Formula	Space group	System	Method	Result
CaSn2Cl6	P42/mnm, no. 136	face: (0 0 1)	PET-OMat, on slabs that it relaxed and DFT didn't	⟨γ⟩_Wulff (MLIP-only slab relaxation) 0.14 J m-2; Wulff area fraction of the predominant crystal form, from slabs optimized solely with a machine-learned interatomic potential 35 %; Wulff shape flatness (slabs relaxed with an MLIP only) 1; Wulff shape elongation (slabs relaxed with an MLIP only) 1.02; sphericity of the equilibrium crystal shape (MLIP-only slab relaxation) 0.96; relative area of {001} on the equilibrium crystal shape (ECS), from slabs optimised with an ML interatomic potential alone 2 %
U3Au3Sn4	I-43d, no. 220	face: (1 0 0)	PET-OMat, on slabs that it relaxed and DFT didn't	⟨γ⟩_Wulff (MLIP-only slab relaxation) 0.91 J m-2; Wulff area fraction of the predominant crystal form, from slabs optimized solely with a machine-learned interatomic potential 39 %; Wulff shape flatness (slabs relaxed with an MLIP only) 1; Wulff shape elongation (slabs relaxed with an MLIP only) 1; sphericity of the equilibrium crystal shape (MLIP-only slab relaxation) 0.98; relative area of {100} on the equilibrium crystal shape (ECS), from slabs optimised with an ML interatomic potential alone 0.00 %